Formula & Symmetry & System & Method & Remark & Isotropic ⁵⁵Mn hyperfine coupling a [MHz] & Axial ⁵⁵Mn hyperfine coupling b (A∥ = a + 2b) [MHz] \\
\hline
wurtzite GaN & P6$_3$mc & Mn-for-Ga substitution complexed with a B-for-Ga substitution, charge 0, spin 2, about C1 symmetry, nucleus: Mn with 4 N at 1.98 to 2.00 Å, part of the defect and with the most spin & HSE06 hybrid DFT & transition-metal guests' couplings missed their lab check; the orbital term is left out, and may be large & -95.2 & 17.1 \\